When CH₃OH* → CH₃O* + H* on acac-precovered Mo(321) (1.8 acac/nm²) (1.67 nm² cell, acac: acetylacetonate) is calculated with RPBE//rev-vdW-DF2 (remark: the layer has a lower arrangement that the search missed; any barrier to entering the layer is left out), the transition-state energy referenced to the vapour-phase reactant is 0.61 eV.

We ran r2SCAN+rVV10//rev-vdW-DF2 on the reaction SiH(CH3)3* → SiH(CH3)2* + CH3* on Ru(0001) precovered with 2.5 acac per nm² (1.59 nm² cell, acac: acetylacetonate) (remark: the same calculation in rev-vdW-DF2 missed its lab check on clean surfaces' barriers; the saddle has no imaginary mode on a rigid slab; any barrier to entering the layer is left out; DFT didn't follow the whole path; an earlier saddle may be higher) and found that its transition-state energy referenced to the vapour-phase reactant is 0.04 eV.